DFT results

Crystal; Space group; System; Functional; Remark; Result
amorphous In-Ga oxide (In:Ga = 1:1); -; "interstitial H (charge 0; as H on metal; nearest metals In at 1.9 Å, Ga at 2.3 Å, In at 2.5 Å, Ga at 2.9 Å and In at 3.1 Å)"; r²SCAN; "not checked against measurements; a learned potential made the glass; the structure isn't a minimum in HSE06; this form is never the stable one in HSE06"; "rms EPR linewidth ΔB_rms (whole pattern, In, Ga and H hyperfine structure) 44.7 mT; RMS field spread σB of the whole In, Ga and H EPR hyperfine pattern about its center of gravity (largest single-nucleus contribution excluded) 20.0 mT; spin PR (fraction of the ~180-atom supercell) 0.028"
vapor-phase oxidative addition (OA) step RhCl3 + SiH4 → RhH(SiH3)Cl3; -; -; transition-state theory with Eckart tunneling on r2SCAN-D4//ωB97X-D3(BJ); "the same calculation in ωB97M-V missed its lab check on rates; a ground state's spin is unsure; overstated, as the saddle lies below the reactants; may be far slower at low pressure"; "log10 of the high-pressure-limit rate constant (cm³ molecule⁻¹ s⁻¹) at 100 °C -9.4; log10 of the high-pressure-limit rate constant (cm³ molecule⁻¹ s⁻¹) at 200 °C -9.3; log10 of the high-pressure-limit rate constant (cm³ molecule⁻¹ s⁻¹) at 300 °C -9.4; log10 of the high-pressure-limit rate constant (cm³ molecule⁻¹ s⁻¹) at 400 °C -9.6"
pristine ruthenium (0001) substrate; -; "surface Ru atom (bonded to 9 Ru, and to Ta of the adsorbate; level with the adsorbate-free surface's top heavy atom) beside the adsorbed product of the step TaCl5 → TaCl4* + Cl*, coverage 0.99 per nm²"; r2SCAN+rVV10; the product may have lower forms; "minimum bond distance r_min(Ru–Ru) 2.60 Å; Ru-Ru bond length (max) 2.82 Å; ruthenium–tantalum bond distance to the adsorbate 2.38 Å"
magnesium-doped ZrO2 in the polar Pca2_1 phase, Mg on 6.25% of cation sites with compensating V_O on 3.12% of O sites; -; (001) film at 0% biaxial strain, one quasi-random Zr30Mg2O62 cell; r²SCAN; not checked against measurements; "cell length a 5.257 Å; cell length b 5.077 Å; cell length c 5.108 Å"
AlN (wurtzite), Mg content 16.7% and Zr content 16.7% of cation sites; -; (0001) film at -1% biaxial strain, one quasi-random Al32Mg8Zr8N48 cell; LDA; not checked against measurements; piezoelectrically stiffened longitudinal sound velocity along the c axis 8.69 km/s
CoCp(CO)2 adsorbed on AlN(0001), with NH2 on three in four of the top Al atoms and NH3 on the rest; -; coverage 1.00 per nm², intact; rev-vdW-DF2//r2SCAN+rVV10; "not checked against measurements; the slab has an unscreened polarization field"; energy of adsorption, negative when adsorption is favorable -0.51 eV
ferroelectric LN; R3c, no. 161; Si replacing O (Si_O), with the pure elements as reservoirs; r2SCAN with HSE06 band edges; "an unsure finite-size correction; not checked against measurements"; "formation energy with the Fermi level at midgap -1.80 eV; ground-state defect charge for EF − EV = Eg/2 6 e"
N vacancy near the Si3N4/polar-Al0.25Ga0.75N interfaces; -; 1.4 Å into the Al0.25Ga0.75N from interface 1, the metal face, (0001), of Al0.25Ga0.75N against Si3N4, total charge +2, reaction: H in the N vacancy → the vacancy + H on a nearby anion; HSE06 + transition-state theory with a kT/h prefactor; "one path at one site in one model; not checked against measurements"; "lg(kf/s⁻¹), ZPE-corrected, at 125 °C -16.5; lg(kf/s⁻¹), ZPE-corrected, at 400 °C -4.3"